DFT results

DFT-PBEsol run on Sb3 supported on H-capped Si(111), with a single H atom per top-layer Si atom, unreacted with the surface (remark: the same calculation in r2SCAN+rVV10 missed its lab check; rests on an intact structure that is metastable against reacting with the surface) finished: energy of the heaped or upright form less the flat-lying form = 0.05 eV
rev-vdW-DF2 run on supported Rh_5 cluster on NH2- and NH-covered β-Si3N4(10-10) (4.5 and 4.5 per nm², respectively), unreacted with the surface (remark: the same calculation in r2SCAN+rVV10 missed its lab check; may include a change of the surface itself; an atom lies within the surface; the flat form isn't level) finished: energy of the heaped or upright form less the flat-lying form = -2.25 eV